PBEsol+DMFT predicts that Ba3Ni2O6 (#139) has a largest lasting moment of a d shell in the paramagnet of 0.914 μB, a largest instantaneous moment of a d shell of 1.470 μB and a mass enhancement of the quasiparticles of 2.711.

PBEsol+DMFT predicts that Mo2VSnS8 (#156) has a largest lasting moment of a d shell in the paramagnet of 0.564 μB and a largest instantaneous moment of a d shell of 1.836 μB.